Calculated properties

Formula & Space group & System & Functional & Remark & Result \\
\hline
BiTeI & - & Si substituting for Bi in a sheet, under +0.75% of biaxial strain in its plane, 25% Si & r²SCAN & doubtful & E_vac − E_VBM 5.42 eV \\
Co2HfSi2 & I4/mmm & - & PBE & - & density of states within about 0.2 eV of the Fermi energy 0.497 states/eV per atom \\
GaAl2BAs4 & Pm & Si on the B site (Si_B), sublattice concentration 1/4 & PBE & - & cell length a 6.421 angstrom; b 3.957 angstrom; c 6.787 angstrom; mean distance between the dopant and its 4 nearest neighbours 2.479 angstrom; change in cell volume per atom 2.667 % \\
AlBAs2 & P-4m2 & - & PBE+D3 & - & B0 89 GPa \\
Ti3Mo3Al2C4 & P3m1 & - & PET-OMAD-S (machine-learned potential) & - & B0 188 GPa \\
ordered W0.5Mo0.5S2 & C2/m & 2D sheet, 1L nanosheet & TPSS & - & electron affinity (EA) 4.04 eV \\
W3GeSi5(001) & C2 & 19.9 Å thin film & LDA & doubtful: it includes the strain energy of another functional's geometry & E_surf 2.24 J m-2 \\
BaGa2As2(010) & P2_1/c & 5.1 Å thin film & PBE0@PBE & - & E_vac − E_VBM 4.07 eV \\